Computed values

Al8As2PN5 [C222, No. 21] (pair in the far arrangement) was studied in MACE-MPA-0+D3(BJ) (machine-learned potential) (remark: doubtful: it relaxed to a cell whose proportions differ from the given one's by over 8%), where its interaction energy of the pair (negative for attraction) equals 1.406 eV.

Tl6SeI5 [Cm, No. 8] (small pair separation) was studied in r2SCAN (remark: doubtful: it includes the strain energy of another functional's geometry), where its interaction energy of the pair (negative for attraction) equals -1.244 eV.

Ti2Sn2AsSe7 [Cm, No. 8] (small pair separation) was studied in r2SCAN+rVV10 (remark: doubtful: it includes the strain energy of another functional's geometry), where its interaction energy of the pair (negative for attraction) equals -0.545 eV.

In2Ga9GeAs12 [P3m1] (far pair) was studied in MACE-MPA-0 (machine-learned potential), where its interaction energy of the pair (negative for attraction) equals -0.074 eV.

W9Ge6Si10Sb2 [Cm, No. 8] (dopant pair: middle) was studied in rev-vdW-DF2 (remark: doubtful: it includes the strain energy of another functional's geometry), where its interaction energy of the pair (negative for attraction) equals -0.196 eV.

Sn2Pt2S2SbSe5 [Cm] (close pair) was studied in LDA (remark: doubtful: it includes the strain energy of another functional's geometry), where its interaction energy of the pair (negative for attraction) equals 0.025 eV.

AgCu7PbN3 [Cm, No. 8] (small pair separation) was studied in r2SCAN+SOC (remark: doubtful: it includes the strain energy of another functional's geometry), where its interaction energy of the pair (negative for attraction) equals -1.449 eV.

Within CHGNet 0.3.0 (machine-learned potential), Si9C8As [R3m, No. 160] (pair in the far arrangement) is found to have an interaction energy of the pair (negative for attraction) of -0.414 eV.